Computed values

compound & symmetry & system & functional & remark & result & observed \\
\hline
F6 Ge1 In1 Na1 & P312 & - & DFT-PBEsol & - & C33 26.91 GPa; C44 8.94 GPa; isotropic Poisson ratio (VRH) 0.359; longitudinal wave speed c_L in a polycrystal 3.173 km/s; transverse acoustic velocity v_T in polycrystalline form 1.487 km/s; Debye temperature from elastic constants 194.2 K & - \\
Ga2Al4N5P & P3m1 & +0.75% biaxial strain in the (11-20) plane & DFT-HSE06 & - & electronic DOS in a window of about ±0.4 eV centered on the Fermi energy 0.032 states/eV per atom; total energy per atom referenced to zero strain 1.325 meV/atom; ⟨σ_∥⟩ (tension positive) 2.458 GPa & - \\
Ca3MgPSbI2 & Pm & on the lattice of Ca3MgPAsI2 & DFT-r2SCAN & - & calculated bandgap 0.86 eV & - \\
InN & F-43m & - & PET-OMAD-S (machine-learned potential) & - & longitudinal wave speed c_L in a polycrystal 5.382 km/s; transverse acoustic velocity v_T in polycrystalline form 2.739 km/s; Debye temperature from elastic constants 366.2 K & InN (wurtzite, P63mc): Debye temperature = 660 K (calorimetric, calorimetry) \\
F6 Ni1 Sc1 & R-3 & under 3 GPa pressure & DFT-PBEsol & - & magnetic moment per atom 0.12 μB/atom & - \\
Fe5 O3 Zr1 & P31m & - & PBEsol+SOC & - & magnetic moment per atom 1.57 μB/atom & - \\
C1 Mo2 Si1 & Imm2 & - & DFT-PBEsol & - & lowest optical phonon frequency at Γ (imaginary shown as negative) 171.8 1/cm & - \\
Al3 Pd1 Sr1 & I4mm & - & DFT-r2SCAN & - & a-axis length 4.354 angstrom; c 11.02 angstrom; crystallographic density D_x 4.371 g/cm3; average nearest-neighbour interatomic distance 2.691 angstrom & - \\
Ba5 In1 & P4/mmm & - & DFT-HSE06 & - & C33 14.84 GPa; C44 8.22 GPa; isotropic Poisson ratio (VRH) 0.216; longitudinal wave speed c_L in a polycrystal 2.304 km/s; transverse acoustic velocity v_T in polycrystalline form 1.387 km/s; Debye temperature from elastic constants 117.7 K & - \\
K1 Na2 Sb1 & Fm-3m & +1.6% (001) biaxial strain, out-of-plane dimension fixed & DFT (LDA) & - & total energy per atom referenced to zero strain 1.832 meV/atom; ⟨σ_∥⟩ (tension positive) 0.806 GPa & - \\
As4 Ca2 Sr1 Tl2 & C2/m & at the lattice parameters of SrCa2In2As4 & DFT-PBEsol & - & calculated bandgap 0.00 eV & - \\
Se1 Ti1 Y1 & P4/nmm & - & TM & - & average volume per atom 22.2 Å³ per atom & - \\
Fe1 O1 Sc3 & Pm-3m & -1.5% (111) biaxial strain, out-of-plane dimension fixed & PET-OMat-S (machine-learned potential) & without LO-TO splitting & highest phonon wavenumber at q = 0 (without LO–TO splitting) 470 1/cm & - \\
C1 Si2 & I-4m2 & - & r2SCAN+rVV10 & - & electronic DOS in a window of about ±0.2 eV centered on the Fermi energy 0.116 states/eV per atom & - \\
B3 N2 P1 & I-4m2 & -0.75% isotropic strain within the (110) plane & GFN1-xTB (tight binding) & - & total energy per atom referenced to zero strain 1.619 meV/atom; ⟨σ_∥⟩ (tension positive) -4.476 GPa & - \\
Co1 Ni5 & P-6m2 & - & OFR2 & - & average volume per atom 10.4 Å³ per atom & - \\